Calculated properties

Ba7CaTa32O88 (P312) was studied in DFT-r2SCAN, where its density equals 7.95 g/cm³, its energy above competing phases equals 11 meV/atom and its cohesive energy equals 7.26 eV/atom.

a Cr$_4$InSe$_8$(1 0 0) slab (F$\bar{4}$3m, No. 216) was studied in PET-MAD, on structures that it relaxed and DFT didn't (remark: on (100), nearest to Cr), where its energy of CH4's fragments side by side by a learned potential, which relaxed the structures equals 1.92 eV.

Within DFT-r2SCAN, Ti$_9$Hf$_{18}$C$_{27}$O (C2/m, No. 12) (no spin) is found to have a density of 10.31 g/cm³, a cohesive energy of 7.67 eV/atom and a states at Fermi level of 0.179 per eV per atom.

Within DFT-r2SCAN, an Ir$_7$Ni(1 1 1) slab (Fm$\bar{3}$m, No. 225) is found to have a surface energy of 2.45 J/m².